First-principles data

PBEsol + defect scattering theory gives Cl at a vacancy of Os near Os on Al's site in OsAl in Pm-3m (remark: not checked against measurements; spin-orbit coupling would change it) a residual resistivity in the dilute limit of 15.3 μΩ cm per at.%.

RPBE + defect scattering theory predicts that an interstitial oxygen atom (O(i)) in platinum silicide (PtSi) in Pnma (remark: not checked against measurements; the crystal distorts easily, so it may depend on the cell; may depend on the cell's size; another form has nearly the same energy) has a residual resistivity in the dilute limit (averaged over directions) of 40.6 μΩ cm per at.%.